Computed values

With DSH, we obtain for CsTlBr2 (R-3m, #166) a calculated largest energy gap near the Fermi level of 5.458 eV and a calculated energy gap between occupied and unoccupied states of 5.458 eV.

Calculations on ZrOTe (P4/nmm, #129) with DD-RSH-CAM yield a calculated largest energy gap near the Fermi level of 1.317 eV and a calculated energy gap between occupied and unoccupied states of 1.317 eV.

Calculations on ordered In0.375Ga0.625P0.875As0.125 (Cm, #8) with hybrid DFT (HSE06) yield a calculated largest energy gap near the Fermi level of 1.757 eV and a calculated energy gap between occupied and unoccupied states of 1.757 eV.

Calculations on Cs2SCl4Br2 (I4/mmm) with hybrid DFT (HSE06) yield a calculated largest energy gap near the Fermi level of 2.728 eV and a calculated energy gap between occupied and unoccupied states of 2.728 eV.

With DFT (LDA), we obtain for Se_S^{0} (site 3 of 3) in Zn6S5Se (C2, #5) (36-atom cell) a calculated largest energy gap near the Fermi level of 1.572 eV and a calculated energy gap between occupied and unoccupied states of 1.572 eV.

Calculations on P_S (site 1 of 3) in orthorhombic Cu2ZnGeS4 (1 in 16) with hybrid DFT (HSE06) yield a calculated largest energy gap near the Fermi level of 1.468 eV and a calculated energy gap between occupied and unoccupied states of 0.000 eV. In the lab, undoped Cu2ZnGeS4 (orthorhombic, Pmn21) shows a band gap of 2.1 eV.

Calculations on Pd_Ti in ordered Hf0.5Ti0.5O2 (Pnc2, #30) (1 in 4) with evGW0@PBEsol yield a calculated largest energy gap near the Fermi level of 3.161 eV and a calculated energy gap between occupied and unoccupied states of 3.161 eV. Experiment gives Hf0.5Ti0.5O2 (orthorhombic, Pbcn) an optical gap of 3.42 eV (film, annealed, indirect allowed transition, XPS Hf:Ti 0.38:0.62, optical absorption).

With hybrid DFT (HSE06), we obtain for V_Sb^{0} (site 2 of 2) in B4PAsSb2 (R3m, #160) (32-atom cell) a calculated largest energy gap near the Fermi level of 0.339 eV, a calculated energy gap between occupied and unoccupied states of 0.339 eV, a total spin moment ms of the cell of 1 μ_B and a largest single-site spin moment (m_max) of 0.308 μ_B.